formula  space group  case  method  remark  result
gaseous [BHMe2]2  -  -  PBE0-D3(BJ)  -  B-L bond length (L bound through H) 1.327 Å; B-L bond length (L bound through C) 1.582 Å; IAO partial charge of the central B atom 0.10 e; q_Bader(B), central atom 1.90 e; M···M distance (M = central atom) 1.806 Å
PtAl  #198  unsupported Ø 0.59 nm nanowire with [111] axial orientation, made, 16 atoms per repeat, as Al8Pt8  RPBE on rescaled r2SCAN geometries  partly reconstructed from the ideal cut  density of states at the Fermi level 0.679 states/(eV atom)
gas-phase dissociative ionization e⁻ + MgCp → Mg⁺ + Cp + 2 e⁻  -  -  r2SCAN-D4//ωB97X-D3(BJ)  not checked against measurements  thermodynamic threshold energy at 0 K 9.51 eV
F in place of O at the 180° domain wall on (010) in polar orthorhombic (Pca21) Hf0.5Zr0.5O2  -  with the tetragonal pattern reversed and the polar layers in register, which is locally Pbca, cations ordered in planes that alternate along c, charge +1, defect at (0.25, 0.25, 0.25) of the non-polar parent's cell, 4-fold O site, one defect per 53 Å² of wall, wall moving with oxygen crossing the cation plane  r2SCAN+rVV10  not checked against measurements  intrinsic domain-wall motion barrier (no defect) for the same wall area 0.743 eV
interstitial O at the Σ3 (112)[1-10] symmetric tilt grain boundary in NiAl with the CsCl structure  -  one solute atom per 0.80 nm²  r2SCAN meta-GGA  not checked against measurements  E_seg,min (bulk interstitial reference in NiAl, negative = bound) -1.07 eV
monoclinic hafnium(IV) oxide  -  interstitial Co atom, in the lowest form on its migration path  DFT (PBEsol)  a rival form or path lies close; not checked against measurements  V_rel (q = +2, E_F = VBM) 4.8 Å³; relaxation volume in charge state +2 with the Fermi level at the conduction band minimum 7.8 Å³
gaseous InEt2Cl  -  name: chlorodiethylindium  binary-encounter-Bethe (BEB) theory on Hartree-Fock orbitals with an ωB97M-V threshold  not checked against measurements  total electron-impact ionization cross section at 10 eV 0.136 Å²; total electron-impact ionization cross section at 12 eV 0.700 Å²; total electron-impact ionization cross section at 15 eV 2.60 Å²; total electron-impact ionization cross section at 20 eV 6.77 Å²; total electron-impact ionization cross section at 30 eV 12.5 Å²; total electron-impact ionization cross section at 50 eV 17.4 Å²
wurtzite gallium mononitride  #186  F-P pair (F(i)–P(N)), charge 0, spin 1/2, about Cs symmetry, nucleus: P with 1 F at 2.07 Å and 4 Ga at 2.25 to 2.35 Å, part of the defect and with the most spin  HSE06 hybrid DFT  this charge is never the stable one; the isotropic part lacks core polarization  isotropic ³¹P hyperfine coupling constant 182 MHz; b(³¹P) (A∥ = a + 2b) 171 MHz
CH2CHNCH2 on Si-terminated NiSi2(111)  -  -  r2SCAN+rVV10//rev-vdW-DF2  the same calculation in rev-vdW-DF2 missed its lab check on binding energies  Gibbs adsorption energy within the harmonic approximation at 200 °C and 10 Pa -0.83 eV; Gibbs adsorption energy within the harmonic approximation at 300 °C and 10 Pa -0.54 eV; Gibbs adsorption energy within the harmonic approximation at 400 °C and 10 Pa -0.25 eV
(001)-oriented SrTiO3/CaHfO3 perovskite superlattice  -  1 and 1 cation planes in turn, stress-free, space group Pc  r2SCAN+rVV10  not checked against measurements  average distance from Hf to its bonded neighbors 2.063 Å; minimum first-shell bond length R_min of Hf 2.037 Å; effective CN of Hf atoms 6; max. Hf displacement from ideal site 0.06 Å; max. O displacement from ideal site 0.61 Å
isolated system of one neutral oxygen atom and one neutral sulfur atom  -  lowest electronic state found, positive if the S end is positive  scalar-relativistic r2SCAN  -  dipole moment at R = 0.1 Å 3.60 D; dipole moment at R = 0.125 Å -2.64 D; dipole moment at R = 0.15 Å -3.34 D; dipole moment at R = 0.2 Å -4.05 D; dipole moment at R = 0.25 Å -4.38 D; dipole moment at R = 0.3 Å -4.49 D
Cl loss from adsorbed MoO(NH)Cl to give MoO(NH)* and Cl* on β-Mo2N(001) with Mo/N termination  -  -  r2SCAN+rVV10//rev-vdW-DF2  this method puts whole depositions too far uphill  surface reaction energy ΔE, each adsorbate in its own cell -0.50 eV